## potassium antimonide (KSb) in P2_1/c
r2SCAN and r2SCAN+rVV10 results
ε(0): 10.1